formula	space group	case	method	work function Φ [eV]
Ba$_{3}$AuAg$_{3}$(001) surface	C2/m	15.9 Å film	HSE	2.46